- 4H-ZnS (P63mc), phosphorus incorporated on the sulfur sublattice (PS) (site 2 of 2), 1 out of 16: PBE+D3(BJ) (remark: doubtful: it includes the strain energy of another functional's geometry) energy of substitution 2.53 eV
- Sn2GeSi5 (Cmm2), gallium incorporated on the silicon sublattice (GaSi) (site 3 of 3), 1 out of 20: PBEsol energy of substitution 0.09 eV
- Sn2Si4CGe5 (P1), Bi substituting for Sn (site 1 of 2), 1 in 4: PBEsol (remark: doubtful: it includes the strain energy of another functional's geometry) energy of substitution 0.93 eV
- PdCeMg (P-62m), indium incorporated on the palladium sublattice (InPd) (9-fold site), 1 out of 9: SevenNet-l3i5 (machine-learned potential) energy of substitution 0.92 eV
- TiW7 (P2/m), Zr substituting for Ti, 1 in 4: PBE energy of substitution 0.78 eV
- AlScO3 (R32), gallium incorporated on the aluminum sublattice (GaAl), 1 out of 8: SevenNet-l3i5+D3(BJ) (machine-learned potential) energy of substitution 2.80 eV
- TiHfSe2Te2 (P2/m), bismuth incorporated on the selenium sublattice (BiSe), 1 out of 8: optB88-vdW energy of substitution 2.43 eV
- Cd4Se3Te (P4/mmm), bismuth incorporated on the tellurium sublattice (BiTe), 1 out of 4: rev-vdW-DF2 (remark: doubtful: it includes the strain energy of another functional's geometry) energy of substitution 1.23 eV